We ran ωB97M-V/SMD//B3LYP-D4 on the transition state in the aqueous oxidation of the Ge-Sn bond of GeH2(OH)-SnH3 (a cluster model of GeSn) by HO2⁻ (3 further explicit waters, etchant at 1 mol/L, one-step oxidation; at this point: Ge-O forms, Sn-O forms, Ge-Sn breaks, O-O breaks and H transfer) and found that its Wiberg bond index (WBI) for the Ge-Sn bond to the departing group is 0.62, its IAO charge on the central Ge atom is 0.85 e, its partial charge on the leaving tin from intrinsic atomic orbital analysis is 0.34 e and its Wiberg bond order of the Ge–O bond being formed is 0.58.
We ran ωB97M-V/SMD//B3LYP-D4 on the second transition state in the aqueous oxidation of the Ge-Sn bond of GeF3-SnH3 (a cluster model of GeSn) by peracetic acid (3 further explicit waters, etchant at 1 mol/L, multistep oxidation; at this point: Sn-O forms, Ge-Sn breaks and H transfer) and found that its Wiberg bond index (WBI) for the Ge-Sn bond to the departing group is 0.14, its IAO charge on the central Ge atom is 1.03 e and its partial charge on the leaving tin from intrinsic atomic orbital analysis is 1.02 e.
We ran ωB97M-V/SMD//B3LYP-D4 on the first transition state in the aqueous oxidation of the Ge-Sn bond of Ge(OH)3-SnH3 (a cluster model of GeSn) by peracetic acid (3 further explicit waters, etchant at 1 mol/L, multistep oxidation; at this point: Sn-O forms and Ge-Sn breaks) and found that its Wiberg bond index (WBI) for the Ge-Sn bond to the departing group is 0.52, its IAO charge on the central Ge atom is 1.05 e and its partial charge on the leaving tin from intrinsic atomic orbital analysis is 0.85 e.
When the second transition state in the aqueous oxidation of the Ge-Sn bond of Ge(OH)3-SnH3 (a cluster model of GeSn) by peracetic acid (3 further explicit waters, etchant at 1 mol/L, multistep oxidation; at this point: Ge-O forms, O-O breaks and H transfer) is calculated with ωB97M-V/SMD//B3LYP-D4, the Wiberg bond index (WBI) for the Ge-Sn bond to the departing group is 0.17, the IAO charge on the central Ge atom is 0.97 e, the partial charge on the leaving tin from intrinsic atomic orbital analysis is 0.99 e and the Wiberg bond order of the Ge–O bond being formed is 0.26.
When transition state 3 of the GeF<sub>3</sub>-SnH<sub>3</sub> + HF<sub>2</sub>⁻ reaction in water (Ge–Sn scission pathway, cluster model of GeSn) (3 further explicit waters, etchant at 1 mol/L, associative path; at this point: Ge-Sn breaks) is calculated with ωB97M-V/SMD//B3LYP-D4, the Wiberg bond index (WBI) for the Ge-Sn bond to the departing group is 0.04, the IAO charge on the central Ge atom is 1.96 e and the partial charge on the leaving tin from intrinsic atomic orbital analysis is -0.14 e.
When the first transition state in the aqueous cleavage of the Ge-Sn bond of GeH2(OH)-SnH3 (a cluster model of GeSn) by HF (3 further explicit waters, etchant at 1 mol/L, associative path; at this point: Ge-F forms and 4 H transfers) is calculated with ωB97M-V/SMD//B3LYP-D4, the Wiberg bond index (WBI) for the Ge-Sn bond to the departing group is 0.94, the IAO charge on the central Ge atom is 0.61 e, the partial charge on the leaving tin from intrinsic atomic orbital analysis is 0.52 e and the Wiberg bond order of the Ge–F bond being formed is 0.26.